First-principles data

When Ni3Al in Pm-3m (L12 structure, in tension along [111], other stresses relaxed) is calculated with DFT (PBEsol), the bond length d of the most stretched Ni–Ni pair at a tensile strain of 0% is 2.490 Å, the bond length d of the most stretched Ni–Ni pair at a tensile strain of 1% is 2.505 Å, the bond length d of the most stretched Ni–Ni pair at a tensile strain of 2.5% is 2.528 Å, the bond length d of the most stretched Ni–Ni pair at a tensile strain of 5% is 2.567 Å, the bond length d of the most stretched Ni–Ni pair at a tensile strain of 7.5% is 2.607 Å and the bond length d of the most stretched Ni–Ni pair at a tensile strain of 10% is 2.647 Å.